Computed values

## reaction HF* → F* + H* on Al/Cu-terminated θ-CuAl2(101)
rev-vdW-DF2 results
F-H bond length in the transition state (breaking bond): 1.13 angstrom
imaginary frequency of the transition state (magnitude, rigid slab): 421 cm⁻¹
q_Bader(ads) at the TS: -0.43 e
ZPVE correction to the forward barrier height: -0.13 eV